First-principles data

When an O atom (bonded to 4 In; to 3 In without the defect; 2.40 Å from the defect) at an O vacancy holding one H (charge -1; as H on metal; the missing O was bonded to 4 In; nearest metals In at 1.8 Å, In at 2.0 Å, In at 2.6 Å, In at 2.8 Å and In at 3.4 Å) in amorphous In-Ga-Zn oxide (In:Ga:Zn = 4:1:1) is calculated with HSE06 on r2SCAN geometries (remark: such values missed their lab check; a learned potential made the glass; it may ionize in a larger cell; metals trap two of the electrons, and in HSE06 such forms are almost never as stable as charge +1), the ¹⁷O quadrupolar coupling constant C_Q is 2.57 MHz. When Y3Ag3Ga8 (#71) (r2SCAN structure, axes a < b < c) is calculated with r2SCAN + SOC + Boltzmann transport with a constant mean free path (remark: the same calculation in r2SCAN missed its lab check), the ordinary Hall effect (OHE) coefficient in a weak a-axis magnetic field at 295 K (negative for electrons) is -20.2 ×10⁻¹⁰ m³/C, the ordinary low-field Hall coefficient R_H for B ∥ b at 295 K (negative for electrons) is -10.0 ×10⁻¹⁰ m³/C, the normal Hall coefficient at 295 K in a weak magnetic field parallel to c (negative for n-type conduction) is -8.91 ×10⁻¹⁰ m³/C and the 295 K ordinary Hall coeff. (low field, avg. over directions, − for electrons, + for holes) is -13.0 ×10⁻¹⁰ m³/C. When a (001)-stacked superlattice of perovskite-structured SrTiO3 and SrHfO3 (1 and 1 cation planes in turn, stress-free, space group Pc, pseudocubic axes a ≤ b) is calculated with DFT-PBEsol (remark: the same calculation in PBEsol on the r2SCAN+rVV10 structure missed its lab check; its symmetry isn't settled), the high-frequency dielectric constant along a is 5.01, the bb component of the electronic dielectric tensor is 5.01 and the optical dielectric constant along the c axis is 5.17. We ran HSE06 on r2SCAN geometries on an O atom (bonded to 3 In at 2.03 to 2.11 Å) in glassy In2O3 (defect-free, quenched sample 3) (remark: such values missed their lab check; a learned potential made the glass) and found that its ¹⁷O quadrupolar coupling constant C_Q is 5.81 MHz. When LiIrB (#70) (r2SCAN structure, axes a < b < c) is calculated with PBEsol + Boltzmann transport with a constant mean free path (remark: the same calculation in r2SCAN missed its lab check), the ordinary Hall effect (OHE) coefficient in a weak a-axis magnetic field at 295 K (negative for electrons) is 19.8 ×10⁻¹⁰ m³/C, the ordinary low-field Hall coefficient R_H for B ∥ b at 295 K (negative for electrons) is 15.9 ×10⁻¹⁰ m³/C, the normal Hall coefficient at 295 K in a weak magnetic field parallel to c (negative for n-type conduction) is -23.4 ×10⁻¹⁰ m³/C and the 295 K ordinary Hall coeff. (low field, avg. over directions, − for electrons, + for holes) is 4.11 ×10⁻¹⁰ m³/C. When the Si–N bond-breaking reaction of SiF3-NHSiH3 (a cluster representing silicon nitride) with F⁻ and NH4⁺ in water (3 further explicit waters, etchant at 1 mol/L, its parts already together, associative path) is calculated with r2SCAN-D4/SMD//B3LYP-D4 (remark: this method missed its lab check; in ωB97M-V/SMD it lies below a neighboring minimum, so is no barrier from that side), the Gibbs free energy of TS2 (Si–O bond formation) relative to the separated reactants at 25 °C is 4.3 kJ/mol and the fourth transition-state free energy with respect to infinitely separated reactants (2 hydrogen transfers, 25 °C) is -42.6 kJ/mol. We ran DFT (LDA) on Ca-doped polar orthorhombic HfO2 (Pca2₁) with Ca on 3.12% of cation sites and charge-compensating vacancies on 1.56% of O sites ((111) film at 0% biaxial strain, one quasi-random Hf31CaO63 cell) (remark: not checked against measurements) and found that its a lattice parameter is 5.185 Å, its b is 4.984 Å and its c lattice parameter is 5.016 Å. When an O atom (bonded to 2 In, 1 Ga and 1 Zn; 2.77 Å from the defect) at an O vacancy holding one H (charge +1; as H on metal; the missing O was bonded to 2 In and 1 Ga; nearest metals In at 2.0 Å, In at 2.1 Å, Ga at 3.0 Å, In at 3.3 Å and Zn at 3.3 Å) in a-In–Ga–Zn–O with cation ratio In:Ga:Zn = 1:2:1 is calculated with LAK on r2SCAN geometries (remark: such values missed their lab check; a learned potential made the glass), the ¹⁷O quadrupolar coupling constant C_Q is -2.36 MHz. We ran rev-vdW-DF2 on SiH2I adsorbed on Ru/Si-terminated CsCl-type RuSi(110) precovered with 6.2 CO per nm² (0.97 nm² cell) (remark: this method missed its lab check on clean surfaces) and found that its formation energy referenced to gas-phase SiH4, HI and H2 is -1.91 eV and its change in adsorption energy relative to the clean surface (positive = weaker binding) is 0.40 eV. We ran B2GP-PLYP-D3(BJ)//ωB97X-D3(BJ) on the gas-phase dissociative ionization e⁻ + AlCl(NMe2) → Al(NMe2)⁺ + Cl + 2 e⁻ (remark: not checked against measurements) and found that its 0 K thermochemical limit for the reaction is 11.12 eV. When the gas-phase dissociative ionization e⁻ + CoCl(tmeda) → Co(tmeda) + Cl⁺ + 2 e⁻ (tmeda: tetramethylethylenediamine) is calculated with r2SCAN-D4//ωB97X-D3(BJ) (remark: not checked against measurements; a ground state's spin is unsure), the 0 K thermochemical limit for the reaction is 18.15 eV. We ran RPBE//r2SCAN+rVV10 on the removal of one surface atom as AlF(g) on initially clean Al(110) after adsorption of 2.2 F atoms per nm² (0.90 nm² cell) (remark: not checked against measurements; an upper bound) and found that its lowest removal energy found among the sites, with any ligands supplied by the surface is 1.60 eV.